Calculated properties

Compound; Case; Functional; Remark; Y 3d core-level shift with respect to Y_Al in the 0 charge state [eV]
α-aluminium oxide; C–Y complex (C_Al–Y_Al), charge +1, atom: Y with 6 O at 1.99 to 2.38 Å and 1 C at 3.12 Å, part of the defect; HSE06 ΔSCF on r2SCAN geometries; such values missed their lab check, which had only other elements; 0.29
aluminium nitride; Y–Zr complex (Y_Al–Zr_Al), charge +1, atom: Y with 5 N at 2.15 to 3.04 Å, part of the defect; PBEsol ΔSCF on r2SCAN geometries; such values missed their lab check, which had only other elements; 0.55